Computed values

When Ga2TeSe2 in P1 is calculated with OFR2 (remark: doubtful: it includes the strain energy of another functional's geometry), the mixing energy relative to Ga2Se3 and Ga2Te3 in the Cc structure is 7.807 meV atom⁻¹.
We ran DFT (PBEsol) on PtPd2Al in I4/mcm and found that its calculated energy band gap is 0.0 eV.
We ran hybrid DFT (HSE06) on a neutral Rh vacancy (4-fold site) in Mg4Rh7As6 in Im-3m (34-atom cell) and found that its density of states within about 0.4 eV of the Fermi energy is 0.273 states/eV per atom.
We ran hybrid DFT (HSE06) on AcHO2 in P21/m and found that its shortest nearest-neighbor distance is 0.959 Å.